Calculated properties

Compound; Symmetry; Method; Result
Rb3La2HoTe6; C2/m; r2SCAN+rVV10; "electron density-of-states effective mass 1.4 m0; conduction-band effective DOS at 300 K 4.3e+19 per cm³; splitting between the lowest and second-lowest conduction bands 0.14 eV; effective hole mass 0.71 m0; m_dh* 1.3 m0; VB effective density of states at 300 K 3.7e+19 per cm³"
Cr2Te4O11; P2_1/c; r2SCAN+U; elastic constant C46 1.4 GPa
Ag2ZnO2; P4_32_12; DFT-r2SCAN; "n(Ag 4d) per atom summed over filled states 9.8; VBM-referenced center of mass of the occupied Ag 4d partial DOS -3.46 eV; n(Zn 3d) per atom summed over filled states 9.9; VBM-referenced center of mass of the occupied Zn 3d partial DOS -5.21 eV; n(O 2p) per atom summed over filled states 5.2; VBM-referenced center of mass of the occupied O 2p partial DOS -3.55 eV"
NaNp2F8; P-1; r2SCAN+U; "maximum ρλ over the transport axes 424 ×10⁻¹⁶ Ω m²; spin polarization of the current 100 %"